Computed values

Within HSE06, Al2TeSe4 [I4/m] is found to have a calculated band gap of 2.19 eV.

Within r²SCAN+U, MgMoO4 [P-1] (temperature: 300) is found to have a lattice thermal conductivity in its best direction at 300 K by the Boltzmann equation in r2SCAN+U of 2.54 W/(m K), a mean lattice thermal conductivity with one isotope of each element at 300 K by the Boltzmann equation in r2SCAN+U of 2.36 W/(m K), a share of the heat-carrying phonons' scattering that is by four-phonon collisions at 300 K by the Boltzmann equation in r2SCAN+U of 25.1 %, a free path beyond which half of the heat is carried at 300 K by the Boltzmann equation in r2SCAN+U of 27.8 nm, a lattice thermal conductivity along a at 300 K by the Boltzmann equation in r2SCAN+U of 2.54 W/(m K) and a lattice thermal conductivity along b at 300 K by the Boltzmann equation in r2SCAN+U of 2.38 W/(m K).

WNiB2 [Pmma] was studied in r2SCAN, where its shear modulus equals 151 GPa and its Young's modulus equals 391 GPa.

Ge2Te3 [C2] was studied in r²SCAN+rVV10, where its density equals 5.19 g/cm³, its energy above competing phases equals 27 meV/atom and its cohesive energy equals 3.15 eV/atom.

Cd2SbAs [Pca21] (temperature: 300) was studied in Boltzmann equation in r²SCAN+rVV10, where its mean lattice thermal conductivity at 300 K by the Boltzmann equation in r2SCAN equals 1.10 W/(m K), its lattice thermal conductivity in its worst direction at 300 K by the Boltzmann equation in r2SCAN equals 1.00 W/(m K), its ratio of the best direction's lattice thermal conductivity to the worst's at 300 K by the Boltzmann equation in r2SCAN equals 1.28, its mean width of the phonons, as a share of their frequency, at 300 K by the Boltzmann equation in r2SCAN equals 4.06 % and its share of the lattice thermal conductivity that is tunnelling between modes at 300 K by the Boltzmann equation in r2SCAN equals 11.80 %.

Within r2SCAN, the (107) face of Ga2Ge2As [I4_1/amd] is found to have a work function of 4.42 eV.

Within r²SCAN+rVV10, CsGaTe2 [I4/mcm] is found to have a bulk modulus of 21 GPa.

The (0001) face of Ti2Be3Ge [P6_3/mmc] was studied in r2SCAN, where its surface energy equals 1.97 J/m2.

In2WO4 [Cm] (non-spin-polarized) was studied in r2SCAN, where its energy of formation equals -1.69 eV/atom.

Within r2SCAN, the (110) face of MgSiBP3 [Cc] (remark: may be polar) is found to have a surface energy of 0.91 J/m2.

Within r2SCAN, the (10-2) face of MgCdP4 [Pc] is found to have a surface energy of 0.68 J/m2.

CoFe2S4 [Imma] was studied in r2SCAN, where its volume equals 16.4 Å³/atom.